Simulation summary

compound, symmetry, functional, plasma frequency [eV], rms Fermi velocity ⟨v_F²⟩^(1/2) [×10⁵ m/s], ρ_0λ product [×10⁻¹⁶ Ω m²], "ω_p,min [eV]", maximum Drude plasma frequency [eV], ρλ along the most favorable axis [×10⁻¹⁶ Ω m²]
monoclinic CrPdPt3, "C2/m, #12", r2SCAN meta-GGA, 2.94, 2.33, 15.3, 2.53, 3.27, 12.7
tetragonal CaIn4Mg3, "P4/mmm, #123", r2SCAN meta-GGA, 6.85, 11.1, 12.2, 6.65, 6.95, 12.2